Calculated properties

Formula, Symmetry, System, Functional, Remark, Result
Cd2Zn3S2Se3, Imm2, -1.5% uniaxial strain along [010], HSE, -, theoretical band gap 2.04 eV
hexagonal LiLuAg, P-62m, -, SevenNet-l3i5 (machine-learned potential), doubtful: it relaxed to a cell whose proportions differ from the given one's by over 8%, volume 20.9 Å^3/atom
orthorhombic ordered Sr0.25Ca0.75S, Cmmm, -, HSE, -, theoretical band gap 3.38 eV
MoIr3, Pm-3m, -, PBEsol+DMFT, -, largest local d moment surviving at long times in the paramagnet 0.210 μ_B; largest instantaneous d-shell magnetic moment 1.775 μ_B; effective mass enhancement 1.095